Computed values

When hexagonal Laves phase Os2Zr is calculated with PBE, the volumetric mass density is 15.40 g/cm^3, the energy relative to the most stable decomposition products is -27 meV/atom, the atomisation energy per atom is 8.06 eV/atom and the density of states at the Fermi level is 0.85 per eV per atom.